Simulation summary

cuprite cuprous oxide, La at the Cu position (LaCu) | r²SCAN | Bader charge on La for defect charge state q = +2: 2.00 e
YAG (YAG) (Ia3̄d), La at the Al position (LaAl), substitutional site 16a, coordination number 6 with O ligands, mean bond length at the site 1.92 Å | r²SCAN (remark: may be far off, from a poor partition) | Bader charge on La for defect charge state q = 0: 2.08 e
ceria (CeO₂), La at the Ce position (LaCe) | r²SCAN (remark: this charge state isn't settled) | Bader charge on La for defect charge state q = +1: 2.17 e | Bader charge on La for defect charge state q = -1: 2.14 e
La at Ti's lattice site in an m-HfO₂(010) stack between TiN(001) electrodes, at interface 1, 1.0 Å away from the last atomic plane of the electrode, bonded to 5×N and 1×O, 9.4×10¹³ cm⁻² | PBEsol (remark: one site in one model) | net atomic charge of La from Bader analysis: 1.86 e
La on Ru's site in a stack of amorphous HfO2 between Ru(0001) electrodes, at interface 1, 1.0 Å away from the last atomic plane of the electrode, bonded to 1×Hf and 9×Ru, 10.5×10¹³ cm⁻² | HSE06 (remark: one site in one model; the defect moves or rebonds away from this site; run without spin) | net atomic charge of La from Bader analysis: 1.51 e
Al7BN8 (Cm), La on B's site, an ordered alloy | r²SCAN (remark: may be far off, from a poor partition) | Bader charge on La for defect charge state q = 0: 1.84 e
(101̄0) surface of LaCl₃, top La atom (originally bonded to 8 Cl) carrying 1 OiPr (the surface has 1 Cl fewer), 1.96 nm^2 surface supercell | r²SCAN+rVV10 | atomic charge of La from Bader analysis: 2.15 e | Q_Bader(ligands, total): -0.65 e | outward displacement of the La atom: -0.03 angstrom | minimum bond length of the La atom to the surface: 2.90 angstrom | number of unbroken bonds between the La atom and the surface: 7